According to MACE-MPA-0 (machine-learned potential), MnOs4Co2Pd intermetallic (#139) has a V/N of 13.5 Å³/atom. According to DFT-PBEsol, zinc blende AlAs has a length of lattice vector a of 5.681 angstrom, a volumetric mass density of 3.691 g/cc, an average nearest-neighbor distance of 2.460 angstrom, a shortest As nearest-neighbour distance of 2.460 angstrom and a distance from arsenic to the furthest atom in its first coordination sphere of 2.460 angstrom. Experimentally, it has a = 5.661 Å (zincblende, 298 K) and a density of 3.76 g/cm³ (zincblende). At the hybrid DFT (HSE06) level, MgPbSn2Te4 (magnesium lead tin telluride) (#65) (remark: doubtful: it includes the strain energy of another functional's geometry) shows a ΔE vs. P2/m order of -16.30 meV atom⁻¹. According to HSE06+D3(BJ), Te (#15) has a calculated lowest direct band-gap energy E_dir of 1.131 eV. In experiments on Te (P3121), the band gap is 0.33 eV (0 K).